Calculated properties

## BaTi2O5 (C2), Ba and Ti on each other's sites, charge: 0
r2SCAN results
remark: ends as another defect, in which an exchanged atom lies far from the site that it was given
defect formation energy E_form of a closely spaced antisite pair: 3.91 eV

## C8H8CdN6S2 (P21/c), N and S on each other's sites, charge: 0
r²SCAN+rVV10 results
defect formation energy E_form of a closely spaced antisite pair: 0.51 eV

## C10H14Cl4CoN4 (C2/c, #15), Cl_N–N_Cl double antisite, charge: 0
r²SCAN+rVV10 results
defect formation energy E_form of a closely spaced antisite pair: 5.43 eV

## GaO (P4_12_12, #92), Ga_O–O_Ga double antisite, charge: 0
r2SCAN results
remark: ends as another defect, in which an exchanged atom lies far from the site that it was given
defect formation energy E_form of a closely spaced antisite pair: 4.54 eV

## pyrochlore Sc2Si2O7 (Fd-3m, #227), Sc_Si–Si_Sc double antisite, charge: 0
r2SCAN results
defect formation energy E_form of a closely spaced antisite pair: 4.07 eV

## AgBi6S9 (C2/m, #12), Ag_Bi–Bi_Ag double antisite, charge: 0
r²SCAN+rVV10 results
defect formation energy E_form of a closely spaced antisite pair: 0.15 eV

## MgHg2Cd2Se5 (I-4m2), Cd and Mg on each other's sites, charge: 0
r²SCAN+rVV10 results
defect formation energy E_form of a closely spaced antisite pair: 0.02 eV

## ZrTiSe4 (P2/m, #10), Ti_Zr–Zr_Ti double antisite, charge: 0
r²SCAN+rVV10 results
defect formation energy E_form of a closely spaced antisite pair: -0.06 eV

## BaCu2Sb2 (I4/mmm, #139), Cu_Sb–Sb_Cu double antisite, charge: 0
r2SCAN results
defect formation energy E_form of a closely spaced antisite pair: 1.65 eV

## Cu2Nb8O21 (C2/m, #12), Cu_Nb–Nb_Cu double antisite, charge: 0
r2SCAN results
remark: ends as another defect, in which an exchanged atom lies far from the site that it was given
defect formation energy E_form of a closely spaced antisite pair: 2.68 eV